Mg₄NiAu₂ in R3̄m, #166 was studied in PET-OMat-S (machine-learned potential), where its lowest zone-centre optic mode frequency (negative when imaginary) equals 53.70 cm^-1. The (1 0 0) face of NbRu₅ in Cmmm, #65 (5.7 Å thick film) was studied in DFT (r2SCAN), where its work function equals 4.69 eV. Within DFT-PBEsol, the (0 1 0) face of LiLa₂NbO₆ in P2₁/c, #14 (5.8 Å thick film) is found to have a calculated electronic band gap of 3.44 eV. SrAg₃Ga in I4mm, #107 was studied in optB88-vdW (remark: doubtful: it includes the strain energy of another functional's geometry), where its formation enthalpy equals -0.25 eV atom⁻¹.